formula  case  functional  remark  ¹⁸¹Ta anisotropic hyperfine parameter b (A∥ = a + 2b) [MHz]
m-HfO2  tantalum dopant on a hafnium site, charge -1, spin 1, about C1 symmetry, nucleus: Ta with 7 O at 2.10 to 2.26 Å, part of the defect and with the most spin  r2SCAN on HSE06 geometries  transition-metal guests' couplings missed their lab check; the orbital term is left out, and may be large; the isotropic part lacks core polarization; in a test radical the isotropic part was over 25% off the all-electron value  16.5